First-principles data

| Compound | Space group | System | Theory | Remark | Result | experimental value |
|---|---|---|---|---|---|---|
| the reaction CH3NCH2* → CH2NCH2* + H* on Al/Co-terminated CoAl(110) | - | - | rev-vdW-DF2 | - | dTS(C-H), breaking bond 1.47 Å; modulus of the imaginary harmonic frequency of the transition structure on a rigid slab 702 cm^-1; net Bader charge on the adsorbate in the activated complex -0.84 e; ΔZPE‡ (forward) -0.09 eV | - |
| cleavage of chlorine from surface-bound SiClI2, with SiI2 and Cl both staying adsorbed, on CoSi2(111) terminated by silicon | - | - | harmonic transition-state theory on r2SCAN+rVV10//rev-vdW-DF2 | the same calculation in rev-vdW-DF2 missed its lab check on barriers | base-10 logarithm of the forward reaction rate constant in s⁻¹ at 200 °C 9.7; base-10 logarithm of the forward reaction rate constant in s⁻¹ at 300 °C 10.3; base-10 logarithm of the forward reaction rate constant in s⁻¹ at 400 °C 10.6; log10 of the site-normalized backward rate constant in s⁻¹ at unit coverages, 300 °C 8.6 | - |
| freestanding (001)-oriented monoclinic Hf0.5Zr0.5O2 (P21/c) thin film with a thickness of 6 cation layers | - | layered Hf/Zr ordering, 4 adsorbed H2O per face, 27 Å² surface cell | HSE06 on r2SCAN+rVV10 geometries | not checked against measurements; some molecules are loosely bound and turn easily; sensitive to the arrangement of H | abs(E_vac(top face) − E_vac(bottom face)) 1.46 eV; Δ(E_vac − E_VBM) relative to the bare film (bulk VBM, mean of the two faces) -1.61 eV | - |
| disordered RuO2 layer on Ru(0001), with 3.8 OH per nm² (a model of ruthenium's native oxide) | - | reaction Ru(EtCp)2 → C14H17Ru* + H* (by C-H scission, on the surface's metal atoms; Ru(EtCp)2 = bis(ethylcyclopentadienyl)ruthenium) at a full inhibitor layer of (dimethylamino)trimethylsilane (bound by SiMe3(NMe2) + H* → SiC3H9* + C2H7N; 2.5 per nm²), less one molecule per cell,, 1.57 nm² slab cell, gas phase at 10 Pa | transition-state theory on r2SCAN+rVV10 | not checked against measurements; from a constrained structure, not a true saddle; one patch of a glass that a learned potential made; other bonds change too; the product can fall back, so it assumes a further step that takes 1 s; with estimated vibrations | log10 of the net rate per site in s⁻¹ at 150 °C, ignoring competing reactions -10.6; log10 of the net rate per site in s⁻¹ at 250 °C, ignoring competing reactions -11.5; log10 of the net rate per site in s⁻¹ at 350 °C, ignoring competing reactions -12.1 | - |
| reaction MoO2Cl2(g) + 5 SiH3Cl(g) → MoSi2(s) + SiCl2(g) + 2 SiO(g) + 5 H2(g) + 5 HCl(g) | - | - | rev-vdW-DF2 | this method missed its lab check, putting depositions too far uphill | ZPE-uncorrected reaction energy (electronic energies only) 4.89 eV; free energy change of the reaction at 200 °C, 1 bar of each gas 0.57 eV; free energy change of the reaction at 300 °C, 1 bar of each gas -0.25 eV; free energy change of the reaction at 400 °C, 1 bar of each gas -1.08 eV | - |
| gaseous SiMe(NH2)3⁺ | - | doublet, cation of: triamino(methyl)silane | ωB97X-D3(BJ) | - | lowest Hirshfeld spin population (Nα − Nβ) of one amido ligand 0.01; maximum spin population on an individual amido ligand from Hirshfeld analysis 0.49 | - |
| N dangling bond (backed by two Si) near the interface of SiO2 on Si3N4 (model 2) | - | 0.9 Å from interface 2 on the amorphous Si3N4 side | DFT-HSE06 | one site in one model; the glass itself may hold the carrier; this method missed its lab check | thermodynamic transition level ε(0/-1) relative to the valence band maximum of amorphous Si3N4 0.99 eV | - |
| a-SiOCN (11 at.% H, Si40O40N18C10H14 supercell) | - | one N2 molecule, site of lowest insertion energy in one supercell, nearest atom of the unperturbed glass 2.78 Å from its center, tightest contact N–H 2.70 Å | r2SCAN on r2SCAN+rVV10 geometries | not checked against measurements; the glass is a bond-switching model; for the intact gas, which may also react with the glass | dissolution energy (referenced to the free gas, negative if favorable) -0.04 eV | - |
| gaseous AgI | - | name: silver monoiodide | ωB97M-V//ωB97X-D3(BJ) | not checked against measurements | adiabatic electron affinity 1.46 eV | - |
| amorphous InGaZnO4 with a low mass density of 5.53 g cm⁻³ | - | O atom (neighbours Ga at 1.88 Å (which has 4 O), Zn at 1.89 Å (3 O), Zn at 2.07 Å (5 O); 2.48 Å from the defect) with the most spin in its sphere at interstitial H (charge 0; as H on metal; nearest metals Zn at 1.7 Å, Zn at 1.8 Å, Ga at 3.1 Å, Zn at 3.4 Å and Ga at 3.6 Å) | DFT-r2SCAN | a learned potential made the glass; the structure isn't a minimum in HSE06; this form is never the stable one in HSE06 | ¹⁷O Fermi contact term -40.0 MHz; smallest-magnitude ¹⁷O A-tensor principal component 4.0 MHz; oxygen-17 principal hyperfine parameter A of intermediate magnitude 5.0 MHz; ¹⁷O HFC tensor principal value of greatest magnitude -128 MHz | - |
| amorphous SiO2 with 4.1 OH per nm² | - | etch step (*O)3Si(OH) + HF(g) → (*O)2SiF(OH) + *OH (HF breaking the Si-O back bond), at a site where one Si atom starts bonded to O at 1.60, O at 1.63, O at 1.64, O at 1.64 Å, 1.45 nm² cell | HSE06-D3(BJ)//r2SCAN+rVV10 | r2SCAN+rVV10 missed its lab check on barriers; a higher saddle may lie on the way; one patch of a glass that a learned potential made; one site of one small amorphous model; the surface is metastable, as it has a lower form | forward activation barrier starting from the adsorbed reactant 1.37 eV; energy of the TS referenced to the separated reactants 0.81 eV; Eb,rev 1.91 eV | - |
| breakup of a C6 chain into 2 CCC units (all species adsorbed) on the (10-15) face of ruthenium | - | chain-C6: a chain of bare carbon atoms | rev-vdW-DF2 | - | breaking C–C bond length in the transition state 1.99 Å; modulus of the imaginary harmonic frequency of the transition structure on a rigid slab 469 cm^-1; net Bader charge on the adsorbate in the activated complex -1.93 e; ΔZPE‡ (forward) -0.07 eV | - |
| oxygen interstitial close to the amorphous HfO2/amorphous InGaZnO4 interface | - | within amorphous InGaZnO4, 1.4 Å off interface 1, attached to 1 O in charge state q = +2, to 1 Ga and 3 Zn in charge state q = -2 | HISS | one site in one model; includes a wider rearrangement of the stack; the defect moves or rebonds away from this site; not converged with the cell's size; the same calculation in HSE06 missed its lab check | thermodynamic transition level ε(+2/0) relative to the valence band maximum of amorphous InGaZnO4 1.90 eV | - |
| reaction 3 Al(CH3CH(CH2)CH3)3(g) + 1/2 [Cu(iPr-amd)]2(g) → CuAl2(s) + Al(CH3CH(CH2)CH3)2(iPr-amd)(g) + 7 CH3C(CH2)CH3(g) + 7/2 H2(g) | - | iPr-amd: N,N'-diisopropylacetamidinate | r2SCAN+rVV10//rev-vdW-DF2 | this method missed its lab check, putting depositions too far uphill | ZPE-uncorrected reaction energy (electronic energies only) 2.73 eV; free energy change of the reaction at 200 °C, 1 bar of each gas -3.84 eV; free energy change of the reaction at 300 °C, 1 bar of each gas -5.00 eV; free energy change of the reaction at 400 °C, 1 bar of each gas -6.17 eV | - |
| Al(N(CH3)2)(acac) adsorbed on Al-terminated RuAl(100) | - | acac: acetylacetonate | rev-vdW-DF2 | this method missed its lab check | formation energy (reference states: Al(s), CH4(g), H2O(g), NH3(g), H2(g)) 2.52 eV | - |
| beta-Ga2O3 | - | complex formed by hydrogen in an interstitial position and a gallium monovacancy, charge -2, at a 4-fold site of Ga, 4-fold site of Ga and a 4-fold site of Ga, C1 symmetry, atom: the defect's H, with 1 O as neighbours | DFT-r2SCAN | - | H...O separation to the closest acceptor toward which the O-H bond is directed 2.09 Å; O···O separation in the O–H···O contact with the nearest acceptor that the bond faces 2.92 Å; donor–hydrogen–acceptor angle for O–H and the nearest acceptor it faces (O) 143 deg | - |
| amorphous mixed oxide of indium, gallium and zinc in the atomic proportions 1:1:2 | - | Zn atom (bonded to 4 O; 3.79 Å from the defect) at interstitial H (charge -1; as a hydroxyl; nearest metals Zn at 2.5 Å, Zn at 2.6 Å, Ga at 2.9 Å, In at 3.4 Å and Ga at 3.5 Å) | DFT-r2SCAN | not checked against measurements; a learned potential made the glass; metals trap two of the electrons, and in HSE06 such forms are almost never as stable as charge +1; without the cell's charged background, about 0.2 eV higher per unit of positive charge; with the core hole its sign may differ | initial-state Zn 1s core-level binding energy shift relative to the Zn average in the defect-free film -0.42 eV; Zn 1s BE shift (initial state only, same atom, defective minus pristine) 0.10 eV | - |
| Ti4O7 | P-1 | - | rev-vdW-DF2 | not checked against measurements; open d shells are described poorly without a U | formation energy -3.2 eV per atom | formation enthalpy -3404.5 kJ/mol (single crystal, 298.15 K, 3rd law equilibria) |
| beta-Si3N4 | - | complex formed by phosphorus on the silicon site and phosphorus on the silicon site, q = -2, point group C1 | RPBE at r2SCAN's lattice | further local modes may be missing | minimum P-N bond distance at the defect site 1.544 Å | - |
| gaseous SiF3(OiPr) | - | name: trifluoro(isopropoxy)silane | PBE0-D3(BJ)//ωB97X-D3(BJ) | not checked against measurements; the ion is at best metastable | anion VDE 2.01 eV | - |
| Si-doped polar orthorhombic HfO2 (Pca2₁) with Si on 6.25% of cation sites | - | Hf30Si2O64 SQS (one configuration), (111) film strained biaxially by 0%, collective polarization reversal, o-t-o path | DFT-r2SCAN | not checked against measurements; the tetragonal structure is distorted | ΔEsw (switching barrier) 24.3 meV per formula unit; reaction energy of polarization switching, E_final − E_initial, without dopant rearrangement 14.6 meV per formula unit; ferroelectric polarization Ps along c, half of the total reversal 2P_s 38.2 μC cm⁻² | - |
| Ge-O bond breaking by F⁻(aq) in SiGe modeled as a GeH2(SiH3)-OH cluster | - | associative attack at 1 molar etchant, with 3 more water molecules included explicitly | ωB97M-V/SMD//B3LYP-D4 | this method missed its lab check | electronic energy of the entrance-channel complex relative to the separated-reactant asymptote -39.3 kJ/mol; electronic energy change from the separated reactants to the first intermediate (adduct) -25.6 kJ/mol; Eel(TS2, H transfer) − Eel(separated reactants) 16.5 kJ/mol; INT2 (adduct) electronic energy relative to infinitely separated reactants 14.8 kJ/mol; Eel(product complex) − Eel(separated reactants) -25.6 kJ/mol | - |
| 0.5 ML O(3-fold hollow)/Mo(110)-(2×1) | - | surface Mo atom (bonded to O and 10 Mo, and to N of the adsorbate; 0.9 Å below the adsorbate-free surface's top heavy atom; one of 2 alike) beside the adsorbed product of the step Ti(NMe2)4 → Ti(NMe2)3* + NMe2*, θ = 0.89 nm⁻² | PBEsol ΔSCF on r2SCAN+rVV10 geometries | its lab check passed, but had no case like this; the product may have lower forms | binding energy Eb of the molybdenum 3d5/2 level with respect to the Fermi energy after calibration to one experimental line 227.99 eV; binding energy offset of the molybdenum 3d5/2 photoemission peak from the substrate's own peak 0.10 eV | - |
| reaction Ti(CH3C(CH3)O)* → Ti* + CH3C(CH3)O* on Al-terminated γ-TiAl(110) | - | - | optB88-vdW//rev-vdW-DF2 | this method puts whole depositions too far uphill | energy of reaction with all species adsorbed separately 0.67 eV | - |
| gas-phase reaction Be(NEtMe)2 → Be(NHMe)(NEtMe) + C2H4 | - | - | ωB97M-V//PBE0-D3(BJ) | not checked against measurements | ΔH^‡(298 K), single step 294.2 kJ/mol; single-step Gibbs free energy barrier at 298 K and 1 bar 291 kJ/mol; single-step Gibbs free energy barrier at 500 K and 1 bar 289 kJ/mol; single-step Gibbs free energy barrier at 700 K and 1 bar 288 kJ/mol | - |
| a 5-atom Sn cluster on bare tetragonal W2N(001), of the β-Mo2N type | - | lowest heaped or upright form | DFT-PBEsol | the surface is metastable, as it has a lower form | shortest intracluster Sn–Sn distance 2.82 Å; nearest-neighbor distance to a surface N atom 2.54 Å; net atomic charge summed over the cluster, Bader method -0.06 e; cluster net spin magnetic moment from Hirshfeld analysis 0.0 μ_B; cluster adhesion energy referenced to the unrelaxed gas-phase cluster in its supported shape (positive means bound) 11.90 eV | - |
| a-Ta2O5 (4.7 OH/nm²) | - | reaction [C2H5O]* + MoCl5 → Cl* + [C2H5O]MoCl4 at a full inhibitor layer of ethanol (bound by EtOH + OH* → C2H5O* + H2O; 4.7 per nm²), simulation cell cross-section 1.27 nm² | HSE06-D3(BJ)//r2SCAN+rVV10 | not checked against measurements; one patch of a glass that a learned potential made; the slab has a lower form | reaction energy to the fully separated products, referenced to the separated reactants -0.14 eV | - |
| Ta,N-codoped polar orthorhombic ZrO2 (Pca2₁) with Ta on 12.5% of cation sites and N on 6.25% of anion sites | - | stress-free, single Zr28Ta4O60N4 special quasirandom structure, collective polarization reversal through the Pbcm intermediate with oxygen crossing the cation planes | r2SCAN+rVV10 | - | saddle-point volume per cation site 33.00 Å³; calculated energy band gap (at the transition state) 3.5 eV | - |
| sp²-bonded amorphous phase of BN | - | reaction B-N + HF → B-F + H-N of one molecule with one B-N bond, one bond chosen for a low-lying TS, d(B–N) = 1.48 Å, ∠B–N–B = 102° and 143° from this bond, 3 N on the attacked B, 3 B on the leaving N | rev-vdW-DF2 on r2SCAN+rVV10 geometries | the same calculation in r2SCAN+rVV10 missed its lab check on reaction energies; the glass is a bond-switching model; other bonds change too | reaction energy relative to the gas-phase molecule and the pristine glass (negative = exothermic) -2.65 eV | - |
| aqueous [Al(C7H3NO4)(H2O)3]⁺ ion | - | octahedral, singlet, ligand bound by 2 carboxyl O and 1 ring N; ligand, in any protonation state: dipicolinate | ωB97M-V/SMD//B3LYP-D4 with 12 explicit outer waters | - | net intrinsic atomic orbital charge of the outer-sphere water molecules 0.42 e | - |
| amorphous mixed oxide of indium, gallium and zinc in the atomic proportions 1:1:4 | - | O atom (bonded to 1 In and 3 Zn; 3.44 Å from the defect) at an O vacancy holding one H (charge -1; as H on metal; the missing O was bonded to 4 Zn; nearest metals Zn at 1.1 Å, Zn at 1.6 Å, Zn at 2.2 Å, Zn at 3.2 Å and Zn at 3.3 Å) | DFT-r2SCAN | such values missed their lab check; a learned potential made the glass; metals trap two of the electrons, and in HSE06 such forms are almost never as stable as charge +1; includes a lasting rearrangement of the glass | nuclear quadrupole coupling constant C_Q of ¹⁷O 2.64 MHz; quadrupolar asymmetry parameter ηQ 0.47 | - |
| gas-phase elimination of an atomic oxygen anion from RuO2I⁻ to leave RuOI | - | - | ωB97M-V//ωB97X-D3(BJ) | not checked against measurements; unsure, as CCSD(T) disagrees; a ground state's spin is unsure | reaction energy for dissociation at 0 K 6.79 eV | - |